Formula  Case  Theory  Remark  Result
rock salt Zn0.67Mg0.33O with Se on 4.17% of the anion sites  stress-free, one quasi-random Zn32Mg16O46Se2 cell  r2SCAN+rVV10  -  volume per cation site 19.79 Å³
antipolar orthorhombic (Pbca) Hf0.5Zr0.5O2 with Y on 3.12% of the cation sites and F on 1.56% of the anion sites  stress-free, one quasi-random Zr16Hf15YO63F cell  r2SCAN+rVV10  -  volume per cation site 33.47 Å³
antipolar orthorhombic (Pbca) ZrO2 with In on 6.25% of the cation sites and compensating vacancies on 1.56% of the O sites  clamped to the polar phase's (001) plane at 0% biaxial strain, in its own lowest orientation, one quasi-random Zr30In2O63 cell  r2SCAN+rVV10  -  volume per cation site 33.70 Å³; mean in-plane stress (positive if tensile) -0.9 GPa
polar orthorhombic (Pca21) ZrO2 with Ti on 12.5% of the cation sites  (111) film at +2% biaxial strain, one quasi-random Zr28Ti4O64 cell, uniform polarization reversal with the polar and spacer layers swapping roles  r2SCAN+rVV10  the polar phase is strongly distorted; the band's highest image may be no saddle  volume per cation site (at the transition state) 34.04 Å³; calculated band gap (at the transition state) 3.51 eV
layered hexagonal (held flat) Al0.75Sc0.25N with Ca on 4.17% of the cation sites and Hf on 4.17% of the cation sites  stress-free, one quasi-random Al32Sc12Hf2Ca2N48 cell  r2SCAN+rVV10  -  volume per cation site 22.11 Å³; c/a ratio 1.251
layered hexagonal (held flat) Zn0.67Mg0.33O with Ti on 4.17% of the cation sites and compensating vacancies on 4.17% of the cation sites  stress-free, one quasi-random Zn28Mg16Ti2O48 cell  r2SCAN+rVV10  -  volume per cation site 22.19 Å³; c/a ratio 1.265
wurtzite GaN with In on 16.7% of the cation sites  (0001) film at -2% biaxial strain, one quasi-random Ga40In8N48 cell, uniform polarization reversal through the layered hexagonal structure  r2SCAN+rVV10  -  volume per cation site (at the transition state) 24.48 Å³; c/a ratio (at the transition state) 1.772; calculated band gap (at the transition state) 1.89 eV
ZB AlN containing 4.17% iron (cation basis)  stress-free, one quasi-random Al46Fe2N48 cell  r2SCAN+rVV10  -  volume per cation site 20.89 Å³; net spin moment of the cell (from a start with parallel spins) 10 μB